Mo(110)/w-Al0.67Sc0.33N(0001)/Mo(110) capacitor in short circuit, 8 cation planes thick, ordered alloy with zigzag chains of the rarer cation, bcc Mo strained to fit the film, single domain, with Ti in place of the metal of the electrode's first plane at its top interface, polarized away from the top interface
functional: r2SCAN+rVV10
remark: not checked against measurements
mid-film out-of-plane polarization as a fraction of the bulk value: 105 %